Calculated properties

Crystal, Symmetry, System, Method, Remark, Result, experiment
perovskite CrYO3, -, "+2% biaxial strain in the (100) plane, other dimensions held", DFT (PBEsol), not the ground state, largest on-site spin moment 3.014 μB, "unstrained CrYO3 (orthorhombic perovskite, Pnma): ordered moment 3 μB (for Cr, neutron diffraction)"
Ag2MgSiS4, I-4, -, SevenNet-0 (machine-learned potential), -, lowest ω_opt(Γ) (< 0 if imaginary) 38.09 cm⁻¹, -
PtTaTe4, P2/m, -, rev-vdW-DF2, -, density of states N(E) averaged over approximately EF ± 0.2 eV 0.616 states/eV per atom, -
TiCoLa2O6, Fm-3m, -, DFT (PBEsol), not the ground state; doubtful: it includes the strain energy of another functional's geometry, E_form -2.81 eV/atom, -